a cubic antiperovskite Sr3BiN(110)/cuprite Cu2O(110) junction was studied in r2SCAN+rVV10 with HSE06 band edges, where its VBO (Sr3BiN − Cu2O) equals 1.71 eV and its CBO (Sr3BiN − Cu2O) equals 0.482 eV.